DFT results

Crystal; Case; Functional; Remark; Result
cyclo[C(CH2CH3)(SiCl)CHCHCHCH]* → EtCp* + SiCl* on Co/Si-terminated CoSi2(110); -; r²SCAN+rVV10//rev-vdW-DF2; not checked against measurements; reaction energy (each species adsorbed separately) -0.60 eV
(110) surface of GaP, otherwise clean; "reaction Al(CH3)2* → AlCH3* + CH3* (decomposition of an adsorbed fragment; the group's CH3 moves to a surface Ga atom that is bonded to its site, and its Al atom bonds to a surface P atom that is two bonds from its site) at two bonded surface atoms (Ga-CH3 and P-Al(CH3)2), computational cell spanning 1.25 nm^2"; r²SCAN+rVV10; "not checked against measurements; the initial surface has a lower form; the surface rearranged as it relaxed"; reaction energy 0.04 eV
reaction Ir(CH2CHCH2)(CO)3* + O* → Ir(CH2CHCH)(CO)3* + OH* on the Ir(100) surface; -; optB88-vdW//rev-vdW-DF2; this method puts whole depositions too far uphill; reaction energy (each species adsorbed separately) -0.42 eV
amorphous Al2SiO5; reaction Si-O + H2 → Si-H + H-O of one molecule with one Si-O bond, at one 1.64 Å bond picked as typical, with the attacked Si bonded to 4 O, and the leaving O to 1 Si and 2 Al at angles of 128° and 132° to the bond; r²SCAN on r²SCAN+rVV10 geometries; "the same calculation in r2SCAN+rVV10 missed its lab check on reaction energies; a learned potential made the glass; other bonds change too; the search is unsure in glasses with a metal"; reaction energy (from the free gas and the empty glass, negative if favourable) 1.59 eV
dissociation step SiH2SiH2(ad) → 2 SiH2(ad) on the HfSi(210) slab terminated by Si atoms (lattice constants b < c < a); -; optB88-vdW//rev-vdW-DF2; not checked against measurements; reaction energy (each species adsorbed separately) 0.18 eV
the reaction Si3H8* → SiH3SiH2SiH2* + H* on Si-terminated NbSi2(10-12) precovered with 3.9 N(CH3)2 per nm²; 1.53 nm² cell; optB88-vdW//rev-vdW-DF2; "not checked against measurements; an adsorbed state may be short-lived; it may split as it lands; the layer rearranges into a higher form than its reference, and a lower one may exist; an adsorbate has partly split"; reaction energy (each species adsorbed separately) -0.33 eV
cyclo[C(O)CCH2CHCHCHCHCH]_ad + O_ad → cyclo[C(O)CCH2CHCHCCHCH]_ad + OH_ad on the (100) surface of Rh; -; optB88-vdW//rev-vdW-DF2; not checked against measurements; reaction energy (each species adsorbed separately) -0.23 eV
C(111):H diamond surface, one H per top C atom; etch step (*C)3CH + O(g) → (*C)3C• + OH(g) (O• taking H), in-plane supercell area: 0.88 nm2; r²SCAN+rVV10; "not checked against measurements; other bonds change too"; "reaction energy (from the separated reactants to the separated products) -0.32 eV; reaction energy (from the separated reactants to the adsorbed products, before desorption) -4.49 eV; desorption energy of the gaseous product 4.17 eV"
the reaction Ti(CH3)Cl2* → Ti(CH3)Cl* + Cl* on Si/Ti-terminated Ti5Si3(0001); -; RPBE//rev-vdW-DF2; "this method puts whole depositions too far uphill; the program warned about an electronic state"; reaction energy (each species adsorbed separately) -0.41 eV
anatase TiO2(001) without adsorbates; "etch step *TiF2 + HF(g) → *TiF2-F + H (on 1 F) (HF splitting its H-F bond; once the site has reacted with 2 HF), in-plane supercell area: 1.28 nm2"; rev-vdW-DF2//r²SCAN+rVV10; "not checked against measurements; other bonds change too; the product isn't quite the equation's; the surface is metastable, as it has a lower form"; reaction energy (from the separated reactants to the product) -0.67 eV
GaF3(01-12) carrying one additional GaF3 formula unit; ligand transfer F* + Si(CH3)4 → CH3* + SiF(CH3)3, which hands CH3 to the added Ga atom (originally bonded to 6 F), in-plane supercell area: 2.01 nm2; RPBE//r²SCAN+rVV10; "not checked against measurements; a surface atom is also pulled from its site"; reaction energy (from the separated reactants to the adsorbed products, before desorption) -1.39 eV
the reaction Si2H6* → 2 SiH3* on Si-terminated tetragonal MoSi2(112) precovered with 2.4 (CH3)3CN per nm²; 1.65 nm² cell; rev-vdW-DF2; not checked against measurements; reaction energy (each species adsorbed separately) -0.68 eV